Simulation summary

We ran GGA-PBEsol on Cr at the Σ5 (001) twist GB in bcc Mo (one solute atom per 0.99 nm²) (remark: the same calculation in r2SCAN missed its lab check) and found that its ΔE_seg for the most stable segregation site, bulk Mo substitutional reference (negative = attractive) is -0.40 eV.